First-principles data

ωB97X-D3(BJ) gives the gas-phase insertion transition state [NbF5···GeH2]‡ leading to Nb(GeH2F)F4 (step 2 of 2 on the singlet surface) a d(Nb–F) for the bond broken by the reaction of 2.96 angstrom, a MBO(Nb–F) for the bond broken during the reaction of 0.09, a Nb-Ge internuclear distance for the bond formed in going from reactants to products of 2.62 angstrom, a Nb–Ge Mayer BO (bond made in the reaction) of 0.94, a Ge-F internuclear distance for the bond formed in going from reactants to products of 1.78 angstrom and a Ge–F Mayer BO (bond made in the reaction) of 0.83. ωB97X-D3(BJ) predicts that the gas-phase ligand-exchange TS for Nb(CH3)3F2 + Al(CH3)3 → Nb(CH3)4F + Al(CH3)2F (step 2 of 2 on the singlet surface) has a d(Nb–F) for the bond broken by the reaction of 3.88 angstrom, a MBO(Nb–F) for the bond broken during the reaction of 0.00, a d(Al–C) for the bond broken by the reaction of 2.72 angstrom, a MBO(Al–C) for the bond broken during the reaction of 0.18, a Nb-C internuclear distance for the bond formed in going from reactants to products of 2.20 angstrom and a Nb–C Mayer BO (bond made in the reaction) of 0.96. ωB97X-D3(BJ) predicts that the gas-phase protolysis NbCl4F + HF → NbCl3F2 + HCl has a Nb-F distance (new bond, first product) of 1.86 angstrom, a Mayer's bond order for the new niobium-fluorine bond in the first-listed product of 0.97, a first product's Hirshfeld charge on niobium of 0.87 e, a d(H–Cl) of the new bond in the second product of 1.28 angstrom and a BO_Mayer(H–Cl) of the new bond in product 2 of 0.99.